We ran BLYP on SnSi₇GeC (Cm) (remark: doubtful: it includes the strain energy of another functional's geometry) and found that its energy of formation is 0.24 eV per atom.
We ran optB88-vdW on Cu₄Ag₄PtRu₅ (P1̄) (remark: doubtful: it includes the strain energy of another functional's geometry) and found that its energy of formation is 0.26 eV per atom.
When Zn₄CdS₂Se₃ (Imm2) is calculated with DFT-PBEsol, the energy of formation is -0.69 eV per atom.
When YAl2InN4 (C2/m) is calculated with SCAN (remark: doubtful: it includes the strain energy of another functional's geometry), the energy of formation is -1.06 eV per atom.
When NbTi₃Zr₃N₇ (R3m) is calculated with BEEF-vdW (remark: doubtful: it includes the strain energy of another functional's geometry), the energy of formation is -1.53 eV per atom.
We ran DFT-PBEsol on CuAgBaS₂ (Cmme) and found that its energy of formation is -0.94 eV per atom.
We ran DFT-PBEsol on GaAl₂Ir₆Ca₆ (Immm) and found that its energy of formation is -0.55 eV per atom.
When Ba4AsSe2 (Cmcm) is calculated with DFT-HSE06 (remark: doubtful: it includes the strain energy of another functional's geometry), the energy of formation is -1.67 eV per atom.
When PbThRb₂S₄ (P2/m) is calculated with MACE-MPA-0 (machine-learned potential), the energy of formation is -1.41 eV per atom.
When TaIr5 (Cmmm) is calculated with DFT (LDA), the energy of formation is -0.44 eV per atom.
When Nb₂FeTe₃S₃ (Cm) is calculated with r²SCAN+rVV10 (remark: doubtful: it includes the strain energy of another functional's geometry), the energy of formation is -0.67 eV per atom.
We ran DFT (LDA) on Hg2As3Br (C2/c) (remark: doubtful: it includes the strain energy of another functional's geometry) and found that its energy of formation is -0.19 eV per atom.
We ran DFT-r2SCAN on SnC₅Si₂ (I4̄) and found that its energy of formation is 0.47 eV per atom.
When YAuAgIn (F-43m) is calculated with DFT (LDA) (remark: doubtful: it includes the strain energy of another functional's geometry), the energy of formation is -0.59 eV per atom.
When In₅PAsSb₃ (Imm2) is calculated with optPBE-vdW (remark: doubtful: it includes the strain energy of another functional's geometry), the energy of formation is -0.11 eV per atom.
We ran r²SCAN+rVV10 on Nb₂Cr₂C₃Si (P3m1) and found that its energy of formation is -0.29 eV per atom.
We ran DFT-PBEsol on PbSn₂TeO₄Br₂ (Amm2) and found that its energy of formation is -1.17 eV per atom.
When Al₄InP₅ (Cm) is calculated with r²SCAN+D3(BJ)-ATM, the energy of formation is -0.65 eV per atom.
When NiRu₃Zr₂Si₃ (Amm2) is calculated with DFT-r2SCAN, the energy of formation is -0.73 eV per atom.
When cadmium pyroniobate (Cd₂Nb₂O₇) (C2/m) is calculated with WC (remark: doubtful: it includes the strain energy of another functional's geometry), the energy of formation is -2.12 eV per atom.
When monoclinic Y2O3 (C2/m) is calculated with SevenNet-l3i5 (machine-learned potential), the energy of formation is -3.51 eV per atom. Measurements on Y2O3 (C-type, Ia-3) find a formation enthalpy of -1905 kJ/mol, or -3.949 eV/atom.
When AlAu₂Ti₅ (I4/mmm) is calculated with optB88-vdW (remark: doubtful: it includes the strain energy of another functional's geometry), the energy of formation is -0.38 eV per atom.
When Zr₄Pb₃SrSe₁₂ (Pm) is calculated with SevenNet-l3i5 (machine-learned potential), the energy of formation is -1.15 eV per atom.
When Zn₂MgS₃ (Imm2) is calculated with OFR2 (remark: doubtful: it includes the strain energy of another functional's geometry), the energy of formation is -1.10 eV per atom.